Computed values

Crystal & Space group & Case & Functional & Remark & Result \\
\hline
HgTl & Pm$\bar{3}$m & r2SCAN structure & r2SCAN meta-GGA & - & ρ₀λ product (constant mean free path approximation) 9.02 ×10⁻¹⁶ Ω m² \\
carbon adatom on carbon-precovered iridium (111) (3.9 × 10¹⁴ preadsorbed atoms/cm²) & - & 1.03 nm² cell & rev-vdW-DF2 & the search may have missed a lower arrangement of the layer & net QTAIM charge on the adsorbate -0.42 e; ΔΦ$_{ads}$ 0.07 eV; wavenumber of the stiffest harmonic adsorbate mode 600 cm^-1 \\